First-principles data

1. AgAu2BaZn (I-4m2, No. 119): WC N(E) within ~0.2 eV of E_F 0.438 states/eV per atom
2. AlB2-type zirconium diboride, +1% biaxial strain parallel to (10-10): MACE-MPA-0 (machine-learned potential) lowest q = 0 optical phonon frequency ν_opt (minus sign if imaginary) 393.5 cm-1
3. SrInGaSnO6 (R3): r²SCAN lowest q = 0 optical phonon frequency ν_opt (minus sign if imaginary) 126.4 cm-1, orientationally averaged electronic relative permittivity ε_r,∞ 4.098, static refractive index n(0) averaged over directions 2.024, optical anisotropy Δn (n_e − n_o) -0.029
4. F6He2SrTi (Fm-3m, No. 225), at the lattice parameters of CaHe2TiF6: PBEsol ε(0) 6.1